Compound & Space group & Functional & 450 nm reflectance [%] & 550 nm reflectance [%] & 633 nm reflectance [%] & 650 nm reflectance [%] \\
\hline
Ni₂AuZn₃ & P4/mmm, No. 123 & r²SCAN & 41 & 53 & 64 & 66 \\